tetragonal Pr2Sn2O5S2 (#139) was studied in PBEsol, where its net magnetization equals 0.35 μB per atom.
Within LDA, tetragonal TaFePtPd (#119) (biaxially strained by +2% in the (001) plane) is found to have a net magnetization of 0.39 μB per atom.